DFT results

Formula; Symmetry; System; Functional; Remark; Result; experimental value
RuIr3; I4/mmm; Pd substituting for Ru, 1 in 8; r2SCAN; doubtful; ΔE_sub 0.54 eV; -
Hf3TiS8; R-3m; sheet, 1 layer; r2SCAN+D3(BJ); -; cleaving energy 0.33 J m⁻²; -
ZrAgZn2; #63; -; LDA; -; electronic density of states near the Fermi level (within about 0.4 eV) 0.519 states/eV per atom; -
Sr2Zn4AlGe3; #115; neutral vacant Sr site (Va_Sr), 30-atom cell, chemical potentials of the pure elements; BEEF-vdW; doubtful: it includes the strain energy of another functional's geometry; E_f 2.58 eV; -
Sc5RuPd4; #123; (110) surface plane, slab thickness = 4.6 Å; vdW-DF-C09; -; work function 3.22 eV; -
ZnO; P3m1; -; r2SCAN0; -; "theoretical largest spacing between adjacent energy levels near the Fermi level 3.501 eV; theoretical gap between the highest occupied and lowest unoccupied levels 3.501 eV"; ZnO (hexagonal, P63mc): band gap = 3.3 eV
NbV3O8; #8; Fe-on-vanadium substitution (Fe_V) (site 2 of 3), with 16.7% iron; PBEsol; -; "electronic density of states near the Fermi level (within about 0.4 eV) 0.475 states/eV per atom; spin polarization around the Fermi energy 25.82 %; total spin magnetic moment of the cell 8.817 μB; largest single-site spin moment (m_max) 3.263 μB"; -
W2Mo2GeSi7; #99; neutral vacant Mo site (Va_Mo) (next to 10 Si), 48-atom cell, chemical potentials of the pure elements; PET-OMat-S (machine-learned potential); -; E_f 4.03 eV; -